Calculated properties

With r2SCAN, we obtain for chalcopyrite AlCuS₂ (#122) an electronic dielectric permittivity εel (r2SCAN meta-GGA) of 6.00.
With r2SCAN, we obtain for MoHf₂Li₁₀N₈ (#12) an electronic dielectric permittivity εel (r2SCAN meta-GGA) of 5.55.